Within DFT-HSE06, the Ba–W complex (Ba_{Hf}–W_{Hf}) in monoclinic hafnia [P2_1/c] (ground-state configuration in each charge state) (remark: not checked against measurements) is found to have a relaxation volume ΔV_rel of the 0 charge state of 16.6 Å3, a rate of change of formation energy with (001) in-plane biaxial tensile strain at charge 0 of -246 meV/% and a slope of defect formation energy vs. axial tensile strain, uniaxial stress in the [100] direction, q = 0 of -120 meV/%.